DFT results

diphosphorus triselenide in P-3m1, at the lattice parameters of As$_2$Se$_3$
functional: rVV10
lowest optical phonon at the zone centre (negative if imaginary): -145.1 cm⁻¹